Formula; Case; Theory; Remark; Result
perovskite CaTiO3; (001) film at 0% biaxial strain, space group Pnma; DD-PBE0 on r²SCAN+rVV10 geometries; not checked against measurements; calculated band gap 3.9 eV
α-cristobalite SiO2(101) with 4.9 single Si-OH groups per nm²; reaction O-H* + SiMe3(NEt2) → O-SiMe2(NEt2)* + CH4 (first ligand exchange), surface cell area 1.63 nm²; transition-state theory on ωB97M-V//r²SCAN+rVV10 with a CCSD(T) cluster correction; r2SCAN+rVV10 missed its lab check on barriers; "log10 of the rate constant of crossing the barrier in s⁻¹ (from the adsorbed state, 100 °C) -14.4; log10 of the rate constant of crossing the barrier in s⁻¹ (from the adsorbed state, 200 °C) -8.6; log10 of the rate constant of crossing the barrier in s⁻¹ (from the adsorbed state, 300 °C) -4.8; log10 of the rate constant of crossing the barrier in s⁻¹ (from the adsorbed state, 400 °C) -2.1"
elementary step Mo(NH2)F4* → Mo(NH2)F3* + F* on β-Mo2N(001) (Mo/N termination); -; optB88-vdW//rev-vdW-DF2; the same calculation in rev-vdW-DF2 missed its lab check; activation barrier from the adsorbed reactant 0.81 eV
amorphous InGaZnO4; "O atom (bonded to 1 In, 1 Ga and 1 Zn; 2.85 Å from the defect) at an O vacancy holding one H (charge +1; as H on metal; the missing O was bonded to 1 In, 1 Ga and 1 Zn; nearest metals Zn at 1.9 Å, Ga at 2.0 Å, In at 2.2 Å, Ga at 2.6 Å and Ga at 2.9 Å)"; HSE06 on r²SCAN geometries; "such values missed their lab check; a learned potential made the glass"; quadrupole coupling C_Q of ¹⁷O 5.37 MHz